Simulation summary

compound & case & functional & remark & result \\
\hline
the reaction CH2CHCH2* → CH2CCH2* + H* on Si-terminated NiSi2(111) precovered with 2.6 Si per nm² & 1.15 nm² cell & harmonic transition-state theory on rev-vdW-DF2 & this method missed its lab check on clean surfaces' barriers; the surface itself rearranges & log₁₀ of the forward rate constant k$_f$ (s⁻¹) at 200 °C -0.4; log₁₀ of the forward rate constant k$_f$ (s⁻¹) at 300 °C 2.2; log₁₀ of the forward rate constant k$_f$ (s⁻¹) at 400 °C 4.0; common logarithm of the rate constant of the back reaction in s⁻¹ per site, at 300 °C and unit coverages 0.4 \\
reaction MoO2(acac)2* → MoO2(acac)* + acac* on Mo(321) & acac: acetylacetonate & harmonic transition-state theory on rev-vdW-DF2 & this method missed its lab check on barriers; the barrier may be far too high, as the path may not begin at the reactant's lowest pose; no saddle, as the path falls straight to the products & log₁₀ of the forward rate constant k$_f$ (s⁻¹) at 200 °C 7.7; log₁₀ of the forward rate constant k$_f$ (s⁻¹) at 300 °C 8.7; log₁₀ of the forward rate constant k$_f$ (s⁻¹) at 400 °C 9.4; common logarithm of the rate constant of the back reaction in s⁻¹ per site, at 300 °C and unit coverages -7.1 \\
the reaction SiCl4* → SiCl3* + Cl* on Si-terminated IrSi(011) (axes b < a < c) precovered with 3.8 PF3 per nm² & 1.57 nm² cell & harmonic transition-state theory on r2SCAN+rVV10//rev-vdW-DF2 & the same calculation in rev-vdW-DF2 missed its lab check on clean surfaces' barriers; may be too fast, as any rise to the separated fragments isn't counted & log₁₀ of the forward rate constant k$_f$ (s⁻¹) at 200 °C -4.0; log₁₀ of the forward rate constant k$_f$ (s⁻¹) at 300 °C -1.2; log₁₀ of the forward rate constant k$_f$ (s⁻¹) at 400 °C 0.8; base-10 logarithm of the reaction probability per incident gas molecule at 300 °C, if not blocked by the layer -13.0 \\
decomposition of CH$_3$CCH$_3$* into CH$_3$CCH$_2$* and H* over the Mo/Si-terminated (110) facet of MoSi$_2$ in its tetragonal phase & - & harmonic transition-state theory on optB88-vdW//rev-vdW-DF2 & the same calculation in rev-vdW-DF2 missed its lab check on barriers & log₁₀ of the forward rate constant k$_f$ (s⁻¹) at 200 °C 6.6; log₁₀ of the forward rate constant k$_f$ (s⁻¹) at 300 °C 7.7; log₁₀ of the forward rate constant k$_f$ (s⁻¹) at 400 °C 8.5; common logarithm of the rate constant of the back reaction in s⁻¹ per site, at 300 °C and unit coverages 7.2 \\
step Ir(acac)(CO)$_2$* → Ir(CH$_3$C(O)CC(CH$_3$)O)(CO)$_2$* + H* on the (111) surface of iridium precovered with 11.2 Al atoms per square nanometre & 1.61 nm² cell, acac: acetylacetonate & harmonic transition-state theory on r2SCAN+rVV10//rev-vdW-DF2 & the same calculation in rev-vdW-DF2 missed its lab check on clean surfaces' barriers; the surface itself rearranges; a bond is so stretched that an adsorbate may be little more than its pieces; the layer rearranges into a higher form than its reference, and a lower one may exist; it may split as it lands; the barrier may be far too high, as the path may not begin at the reactant's lowest pose; the search may have missed a lower arrangement of the layer; the barrier may be too low, as DFT didn't follow the whole path; may be too fast, as any rise to the separated fragments isn't counted & log₁₀ of the forward rate constant k$_f$ (s⁻¹) at 200 °C -0.1; log₁₀ of the forward rate constant k$_f$ (s⁻¹) at 300 °C 2.0; log₁₀ of the forward rate constant k$_f$ (s⁻¹) at 400 °C 3.6 \\
the reaction Al(Me-amd)I* → Al(Me-amd)* + I* on Al/Cu-terminated θ-CuAl2(101) & Me-amd: N,N'-dimethylacetamidinate & harmonic transition-state theory on RPBE//rev-vdW-DF2 & - & log₁₀ of the forward rate constant k$_f$ (s⁻¹) at 200 °C 13.0; log₁₀ of the forward rate constant k$_f$ (s⁻¹) at 300 °C 13.1; log₁₀ of the forward rate constant k$_f$ (s⁻¹) at 400 °C 13.1; common logarithm of the rate constant of the back reaction in s⁻¹ per site, at 300 °C and unit coverages 12.5 \\
the reaction Al(N(CH3)2)3* → Al(N(CH3)2)2* + N(CH3)2* on Al/Ni-terminated NiAl(110) precovered with 1.2 iPr-dad per nm² & 1.64 nm² cell, iPr-dad: 1,4-diisopropyl-1,4-diazabutadiene & harmonic transition-state theory on rev-vdW-DF2 & this method missed its lab check on clean surfaces' barriers; may be too fast, as any rise to the separated fragments isn't counted & log₁₀ of the forward rate constant k$_f$ (s⁻¹) at 200 °C 3.4; log₁₀ of the forward rate constant k$_f$ (s⁻¹) at 300 °C 5.1; log₁₀ of the forward rate constant k$_f$ (s⁻¹) at 400 °C 6.3 \\
reaction CHCHCHCHCHCH* + O* → CHCHCHCHCCH* + OH* on the W(110) surface & - & harmonic transition-state theory on RPBE//rev-vdW-DF2 & - & log10 of the forward rate constant in s⁻¹ at 200 °C, per site at unit coverages -3.4; log10 of the forward rate constant in s⁻¹ at 300 °C, per site at unit coverages -0.5; log10 of the forward rate constant in s⁻¹ at 400 °C, per site at unit coverages 1.6; common logarithm of the rate constant of the back reaction in s⁻¹ per site, at 300 °C and unit coverages 2.3 \\